Simulation summary

formula	space group	case	functional	remark	result
amorphous In-Ga-Zn oxide (In:Ga:Zn = 2:1:1)	-	O atom (bonded to 1 In, 1 Ga and 1 Zn; 2.82 Å from the defect) at interstitial H (charge +1; as a hydroxyl; nearest metals In at 2.6 Å, In at 2.8 Å, In at 2.8 Å, In at 3.0 Å and Ga at 3.1 Å)	LAK on r2SCAN geometries	such values missed their lab check; a learned potential made the glass	NQCC C_Q for ¹⁷O 4.04 MHz
the reaction SiH2N(CH3)2* → SiHN(CH3)2* + H* on Mo(321)	-	-	rev-vdW-DF2	this method missed its lab check	activation barrier relative to the adsorbed reactant 0.11 eV
(0001) surface of β-Si3N4 with 6.0 OH and 6.0 NH groups per square nanometre	-	reaction O-H* + HfCp2Cl2 → O-Hf(C5H5)2Cl* + HCl (HfCp2Cl2 = dichlorobis(cyclopentadienyl)hafnium), 1.50 nm² cell	r2SCAN+rVV10	the slab has a lower form	d_Hf-O (new bond, product state) 2.04 angstrom
a-InGaZnO4 model prepared by cooling at 270 K/ps	-	Zn atom (bonded to 4 O; 2.81 Å from the defect) at an O vacancy (charge +2; the missing O was bonded to 2 In and 1 Ga; nearest metals In at 2.6 Å, In at 2.6 Å, Zn at 2.8 Å, In at 2.9 Å and Ga at 3.1 Å)	LAK on r2SCAN geometries	such values missed their lab check; a learned potential made the glass	⁶⁷Zn quadrupole coupling constant (C_Q) 23.4 MHz
hydroxylated α-Al2O3(0001), with 15.3 bridging OH per nm²	-	reaction O-H* + O-HfCl3* → (O)2HfCl2* + HCl (later ligand exchange; following O-H* + HfCl4 → O-HfCl3* + HCl; the grafted Hf is bonded to one O and two OH of the surface), 1.37 nm² cell	transition-state theory on rev-vdW-DF2//r2SCAN+rVV10	r2SCAN+rVV10 missed its lab check on barriers; a lower path may exist; the products lie above the transition state	log10 of the rate constant in s⁻¹ at 100 °C -8.6; log10 of the rate constant in s⁻¹ at 200 °C -4.1; log10 of the rate constant in s⁻¹ at 300 °C -1.2; log10 of the rate constant in s⁻¹ at 400 °C 0.9
gaseous WHF3	-	name: trifluorohydridotungsten	ωB97M-V//ωB97X-D3(BJ)	not checked against measurements	IE_v 9.10 eV; adiabatic ionization energy 8.66 eV; vertical electron affinity EA_v 0.19 eV
CNC(CH2)NC(ads) on Rh(111)	-	-	rev-vdW-DF2	this method missed its lab check	formation energy (gas-phase references: CH4, NH3, H2) 5.91 eV
SiHCl2 on Si-terminated tetragonal MoSi2(112)	-	-	r2SCAN+rVV10//rev-vdW-DF2	the same calculation in rev-vdW-DF2 missed its lab check; some starts fell apart, so it may be short-lived	formation energy (gas-phase references: HCl, SiH4, H2) -2.74 eV
gas-phase ion-pair formation e⁻ + (SiH2O)3 → H5O3Si3⁺ (SMILES O1[SiH]O[SiH2]O[SiH2]1) + H⁻ + e⁻	-	parent molecule: cyclotrisiloxane	ωB97M-V//ωB97X-D3(BJ)	not checked against measurements	0 K thermochemical limit for the reaction 9.90 eV
the gas-phase reaction WCl5(OH2) → WCl5 + H2O	-	-	PBE0-D3(BJ)	this method missed its lab check; spin-orbit coupling is treated only roughly	bond strength as the dissociation enthalpy at T = 298 K 57.1 kJ mol⁻¹; molar reaction entropy Δ_rS_m at 298 K and 1 bar 122 J/(mol K)
SrTiO3 (amorphous)	-	reaction Ti-O + H2O → Ti-OH + H-O of one molecule with one Ti-O bond, at one 1.96 Å bond picked for a low product, with the attacked Ti bonded to 5 O, and the leaving O to 2 Ti and 1 Sr at angles of 103° and 121° to the bond	r2SCAN on r2SCAN+rVV10 geometries	the same calculation in r2SCAN+rVV10 missed its lab check on reaction energies; a learned potential made the glass; other bonds change too; the search is unsure in glasses with a metal; the attacked bond doesn't fully break	energy of reaction from the separated gas molecule and glass, negative when energetically favored -1.14 eV
interstitial O near the interface of amorphous Al2O3 on amorphous InGa3Zn2O8	-	6.4 Å into the amorphous InGa3Zn2O8 from interface 2, bonded to 1 O at charge +2, bonded to 1 Ga + 2 In + 1 Zn at charge -2	DFT-HSE06	one site in one model; the defect moves or rebonds away from this site	net spin moment, q = 0 0.00 μ_B; shortest bond distance from the O atom, to a neighbouring Ga, charge state 0 1.889 angstrom; atomic charge of O in the intrinsic atomic orbital basis, charge state 0 -0.92 e
HfZrO4	Pc	Sb on Hf's site, polar orthorhombic phase, Hf and Zr in alternate (001) planes, charge -2, spin 1/2, about C1 symmetry, nucleus: O with 2 Zr at 2.04 to 2.18 Å and 1 Sb at 2.09 Å, 4.76 Å from the atom with the most spin	DFT-HSE06	this charge is never the stable one; a lower, rearranged state exists	¹⁷O A-tensor eigenvalue of smallest magnitude -13.0 MHz; intermediate-magnitude principal value of the ¹⁷O hyperfine tensor -13.2 MHz; oxygen-17 hyperfine interaction tensor eigenvalue farthest from zero -17.5 MHz; core-polarization contribution to the ¹⁷O isotropic hyperfine coupling constant 0.89 MHz
ligand-exchange pathway from ScCl3 + Zn(C2H5)2 to Sc(C2H5)Cl2 + Zn(C2H5)Cl in the gas phase	-	-	PBE0-D3(BJ)//ωB97X-D3(BJ)	not checked against measurements	enthalpy of reaction at 298 K 32.7 kJ mol⁻¹
hcp Ru(10-10) with a flat, clean surface	-	cut with its top layer 0.78 Å above the next, primitive surface cell	DFT-r2SCAN	not checked against measurements	interband share of electron reflection 0.46
AlH(CH3)2I* + TiI3* → Ti(CH3)I3* + AlH(CH3)I* step on the (110) surface of Al3Ti with Al termination	-	-	harmonic transition-state theory on RPBE//rev-vdW-DF2	a bond is so stretched that an adsorbate may be little more than its pieces	log10(kf/s⁻¹) at 200 °C, per site at unit coverages 2.3; log10(kf/s⁻¹) at 300 °C, per site at unit coverages 3.9; log10(kf/s⁻¹) at 400 °C, per site at unit coverages 5.0